B2 RhGa by rSCAN => density of states N(E) averaged over approximately EF ± 0.2 eV 0.388 states/eV per atom, average Fermi velocity 4.760 10⁵ m/s
TaVWRu (space group P4mm, #99) by mBEEF => density of states N(E) averaged over approximately EF ± 0.2 eV 0.404 states/eV per atom, average Fermi velocity 3.637 10⁵ m/s
LaCd2SnGe (space group I4mm, #107), constrained to the LaAg2SnGe lattice by DFT-LDA => density of states N(E) averaged over approximately EF ± 0.2 eV 0.355 states/eV per atom
Zr4C2SbS (space group P-6m2, #187) by r²SCAN+SOC => density of states N(E) averaged over approximately EF ± 0.2 eV 0.366 states/eV per atom